DFT results

When Al substituting for Si in Ni6SiS2 (space group I4mm) (1 in 4) is calculated with HSE06 hybrid DFT, the substitutional energy is -0.34 eV.
When a substitutional antimony impurity at the tellurium site (next to 2 Pb and 4 Sn) in PbSn3Te4 (space group Cmmm) (1 in 16) is calculated with r2SCAN meta-GGA, the substitutional energy is 0.92 eV.
We ran GGA-PBEsol on a neutral vacancy on the manganese sublattice in AgMnSnSe4 (space group Imma) (28-atom cell, from the pure elements) and found that its E_form is 2.42 eV.
We ran HISS on Ta substituting for In in delafossite AgInO2 (space group R-3m) (1 in 7) and found that its calculated largest energy gap near the Fermi level is 2.182 eV and its calculated gap between the highest occupied and lowest unoccupied levels is 0.000 eV. Experimentally, undoped AgInO2 (R-3m) has a band gap of 2.0 eV.
When a (11-20)-oriented surface of CaZnSbH (space group R-3m) (6.5 Å film) is calculated with HISS+SOC, the ionisation energy is 4.66 eV.
We ran r2SCAN meta-GGA on Hf2CN4 (space group P-3m1) and found that its electron effective mass is 0.90 m_0.
When a (100)-oriented surface of Ti2Ni2Al (space group P4/mbm) (13.4 Å film) is calculated with MS-B86bl, the electron work function is 3.69 eV.
We ran BEEF-vdW on the (001) surface of Ba2NiN2 (space group I4/mmm) (12.6 Å film) and found that its largest local magnetic moment (spin contribution) is 0.936 Bohr magnetons.
We ran HSE06 hybrid DFT on the (100) surface of RbSr2BiO5 (space group Immm) (4.2 Å film) and found that its calculated bandgap is 3.02 eV.
When a (10-10)-oriented surface of Rb2LiTiCl6 (space group P-3m1) (12.1 Å film) is calculated with SOGGA, the net spin moment is 0.10 μ_B/atom.
We ran r2SCAN meta-GGA on a neutral Zn vacancy in CoPd6Zn (space group P4/mmm) (32-atom cell) (remark: doubtful) and found that its net μ_spin per cell is 14.37 Bohr magnetons.
When SrZnCdGa2 (space group C2) is calculated with SOGGA11, the density of states N(E) averaged over approximately E_F ± 0.4 eV is 0.344 states/eV per atom.